{"formula": "Ga2SiO5", "sg": "C2/c", "xc": "HSE06 hybrid DFT", "computed E_gap [eV]": 5.37}
{"formula": "LaDyGe", "sg": "I4/mmm", "xc": "r2SCAN meta-GGA", "volume per atom [Å3/atom]": 28.4}
{"formula": "Zn4In", "sg": "Cmcm", "case": "(021) surface", "xc": "r2SCAN meta-GGA", "remark": "perhaps lowered by a distortion", "surface formation energy [J/m²]": 0.58}
{"formula": "Ni5PdAl2", "sg": "P4/mmm", "xc": "r2SCAN meta-GGA", "highest magnetic moment on any atom [Bohr magnetons]": 0.40, "spontaneous magnetization [T]": 0.22, "unsigned degree of spin polarisation at EF [%]": 63, "E(lowest non-FM order) − E(FM) [meV per magnetic atom]": 17}
{"formula": "LiAlSi2O3N2", "sg": "P63/mmc", "xc": "r2SCAN meta-GGA", "crystal density [g/cm^3]": 3.22, "signed distance to the hull of all other phases (positive above) [meV per atom]": 312, "cohesive energy of the solid [eV per atom]": 5.66}
{"formula": "SrPdCu", "sg": "Imma", "xc": "r2SCAN+rVV10", "magnetic moment per atom [Bohr magnetons per atom]": 0.00}
{"formula": "Ir3Sn2Bi2", "sg": "P-3m1", "xc": "r2SCAN meta-GGA", "volume per atom [Å3/atom]": 22.5}
{"formula": "CuGaCl4", "sg": "P-43n", "xc": "HSE06 hybrid DFT", "magnetic moment per atom [Bohr magnetons per atom]": 0.00}
{"formula": "ZrAl12", "sg": "R-3", "xc": "r2SCAN meta-GGA", "shear modulus of elasticity [GPa]": 33, "tensile modulus [GPa]": 90}
{"formula": "Ba4SrH4(CN2)3", "sg": "P4/mbm", "xc": "r2SCAN meta-GGA", "volume per atom [Å3/atom]": 17.1}
{"formula": "ScCoSn", "sg": "F-43m", "xc": "r2SCAN meta-GGA", "formation energy per atom [eV per atom]": -0.37}
{"formula": "half-Heusler HfNiSn", "xc": "r2SCAN+rVV10", "formation energy per atom [eV per atom]": -0.70}
{"formula": "BaSi(BO3)2", "sg": "R-3c", "xc": "DD-r2SCANH with spin-orbit coupling", "computed E_gap [eV]": 8.65}
{"formula": "KNa(HNO3)4(NO3)2", "sg": "P1", "xc": "r2SCAN+rVV10", "STH binding energy [eV]": 1.51, "depth of the hole polaron level [eV]": 2.90}
{"formula": "Nd2Zn2I", "sg": "P63/mmc", "xc": "r2SCAN+rVV10", "crystal density [g/cm^3]": 6.82, "signed distance to the hull of all other phases (positive above) [meV per atom]": 32, "N(EF) [per eV per atom]": 0.61}
{"formula": "La2Ti3O9", "sg": "P2/m", "case": "(10-1) surface plane", "xc": "r2SCAN meta-GGA", "surface formation energy [J/m²]": 1.21}
{"formula": "In7Ga24SbP32", "sg": "P-43m", "xc": "r2SCANh", "formation energy per atom [eV per atom]": -0.44}
{"formula": "Ca6Mg2Sb2Te5", "sg": "R-3m", "case": "point defect V_{Te}⁰", "xc": "r2SCAN+rVV10", "change in total supercell magnetisation on introducing a vacancy [Bohr magnetons]": 0.00}
{"formula": "Ba2PdH4", "sg": "P21/c", "xc": "r2SCAN+rVV10", "shear modulus of elasticity [GPa]": 16, "tensile modulus [GPa]": 41}
{"formula": "Ag2Te3O8", "sg": "P-1", "xc": "HSE06 hybrid DFT", "computed min. direct gap [eV]": 2.78, "computed Eg^SOC [eV]": 2.75}
{"formula": "Cu2Al3", "sg": "P-3m1", "xc": "r2SCAN meta-GGA", "shear modulus of elasticity [GPa]": 65, "tensile modulus [GPa]": 165}
{"formula": "Ca3Al2Si3O12 garnet", "case": "face: (0 0 1)", "xc": "r2SCAN meta-GGA", "surface energy of the most stable (001) termination [J/m²]": 1.47}
{"formula": "Ca5MgMn11BeP12", "sg": "P1", "xc": "r2SCAN meta-GGA", "formation energy per atom [eV per atom]": -0.91}
{"formula": "MgIn4As4Te", "sg": "C2/m", "xc": "r2SCAN+rVV10", "volume per atom [Å3/atom]": 28.9}